crystal & symmetry & functional & average volume per atom [Å³ per atom] \\
\hline
tetragonal Mn$_5$SiB$_2$ & I4/mcm, no. 140 & r2SCAN & 10.1 \\